Simulation summary

r2SCAN+rVV10//rev-vdW-DF2 run on HCOO* on Rh(111) with C5H5 preadsorbed at 1.3 nm⁻², cell cross-section 1.57 nm^2 (remark: the same calculation in rev-vdW-DF2 missed its lab check on clean surfaces; the slab's lower magnetic state isn't used; the clean surface's cell may differ in width) finished: coverage-induced change in adsorption energy from the clean surface (positive if weaker) = -0.12 eV